DFT results

## Na$_2$LiZr$_3$Rh$_3$Sn$_3$ [Imm2, orthorhombic]
MACE-MPA-0 (machine-learned potential) results
bulk elastic modulus: 114 GPa

## Hf$_4$GeSi [I422, tetragonal]
PET-OMat-S (machine-learned potential) results
bulk elastic modulus: 133 GPa

## NaLiZnSiSe$_4$ [Pc, monoclinic]
PET-OMat-S (machine-learned potential) results
bulk elastic modulus: 32 GPa

## In$_2$SeCl$_4$ [I4/mmm, tetragonal]
PBEsol results
bulk elastic modulus: 16 GPa

## NaLi$_3$TiS$_4$ [P-43m, cubic]
PBEsol results
bulk elastic modulus: 24 GPa

## TiIr$_3$O$_8$ [R-3, rhombohedral]
PET-MAD-S 1.6 (machine-learned potential) results
bulk elastic modulus: 272 GPa

## intermetallic KRb3Mg4Bi4 [I4mm]
PBEsol0 results
bulk elastic modulus: 22 GPa

## Be4TeO3 [P-43m]
MACE-MPA-0 (machine-learned potential) results
remark: doubtful: the cell is unstable against strain in DFT
bulk elastic modulus: 194 GPa

## Ti$_4$Ru$_3$Al [P4/mmm, tetragonal]
PBEsol results
bulk elastic modulus: 192 GPa

## YInS$_2$ [R-3m, rhombohedral]
SevenNet-l3i5 (machine-learned potential) results
bulk elastic modulus: 36 GPa

## BeZnCd2SeTe3 [Amm2]
HISS+SOC results
bulk elastic modulus: 52 GPa

## RuAg$_3$ [P-6m2, hexagonal]
PBEsol results
bulk elastic modulus: 156 GPa